First-principles data

Ru (P6_3/mmc, no. 194), cleavage fracture on a (0001) plane decorated with Au_Ru substitutional defects, 3.95 Au atoms/nm² (1 per 4 primitive surface cells), charge-neutral supercell, cleaved between atomic layers 2.13 Å apart, Au on the relaxed cleavage surface
functional: DFT (r2SCAN)
partial charge on gold from Bader analysis: -0.47 e
minimum Au-Ru distance: 2.722 Å
height of gold relative to the outermost substrate atom: 0.31 Å